According to r2SCAN+U, hollandite-type manganese dioxide has a rigidity modulus of 51 GPa and a Young's modulus of 136 GPa.
At the r2SCAN+U+rVV10 level, rhombohedral MoCu₂O₄ in R-3, #148 shows a rigidity modulus of 12 GPa and a Young's modulus of 31 GPa.
According to r2SCAN+rVV10, hexagonal AuCaAs in P6₃/mmc, #194 has a rigidity modulus of 35 GPa and a Young's modulus of 89 GPa.
At the r2SCAN+rVV10 level, cubic Cd₃HgS₄ in Pm-3m, #221 shows a rigidity modulus of 34 GPa and a Young's modulus of 91 GPa.
According to r2SCAN, orthorhombic CoSmSi₂ in Cmcm, #63 has a rigidity modulus of 68 GPa and a Young's modulus of 173 GPa.
At the r2SCAN+U level, monoclinic MoGa₃O₆ in Cm, #8 shows a rigidity modulus of 67 GPa and a Young's modulus of 178 GPa.
At the PBEsol level, rhombohedral NbGaZnMgO₆ in R3, #146 shows a rigidity modulus of 72 GPa and a Young's modulus of 190 GPa.
At the r2SCAN level, tetragonal rhodium monoboride in I4₁md, #109 shows a rigidity modulus of 78 GPa and a Young's modulus of 214 GPa.
At the r2SCAN level, trigonal Si₂CNF in P3m1, #156 shows a rigidity modulus of 49 GPa and a Young's modulus of 122 GPa.
At the r2SCAN level, orthorhombic Ni₂Zr₃Th in Fmm2, #42 shows a rigidity modulus of 32 GPa and a Young's modulus of 89 GPa.
According to r2SCAN+rVV10, defect chalcopyrite mercury gallium selenide has a rigidity modulus of 21 GPa and a Young's modulus of 55 GPa.
At the PBEsol level, cubic InCo₄Fe₃ in Im-3m, #229 shows a rigidity modulus of 90 GPa and a Young's modulus of 233 GPa.